Simulation summary

* clean TiN(100), C atom (bonded to 3 H and Si; one of 3 alike) of intact adsorbed SiMe3(OMe), at a coverage of 0.86/nm²: r2SCAN on r2SCAN+rVV10 geometries Bader charge of C (ground state) -0.71 e, range of the initial-state C 1s shifts over the like atoms (highest less lowest) 0.07 eV
* clean (111) surface of iridium, C atom (bonded to 3 H and N; one of 10 alike) of intact adsorbed Ta(NMe2)5, at a coverage of 0.98/nm²: r2SCAN on r2SCAN+rVV10 geometries (remark: partly dissociated, with a bond stretched by over 18%) Bader charge of C (ground state) 0.41 e, range of the initial-state C 1s shifts over the like atoms (highest less lowest) 0.45 eV
* a-SiO2 functionalized with OH at 4.1 groups/nm², C atom (bonded to 3 H and Al; one of 2 alike) of intact adsorbed AlMe2Cl, at a coverage of 0.69/nm²: r2SCAN on r2SCAN+rVV10 geometries (remark: one small patch, and a learned potential made the glass; the surface is metastable, as it has a lower form) Bader charge of C (ground state) -0.74 e, Bader charge of C (with the core hole, counting its charge) -1.38 e, adsorbate's gain of Bader electrons with the core hole (which overstates the charge transfer) 0.06, range of the initial-state C 1s shifts over the like atoms (highest less lowest) 0.11 eV
* clean (0001) surface of cobalt, C atom (bonded to H, O and C, and to Co of the surface) of intact adsorbed MeCHO, at a coverage of 1.19/nm²: r2SCAN on r2SCAN+rVV10 geometries Bader charge of C (ground state) 0.42 e, Bader charge of C (with the core hole, counting its charge) -0.55 e, adsorbate's gain of Bader electrons with the core hole (which overstates the charge transfer) 0.93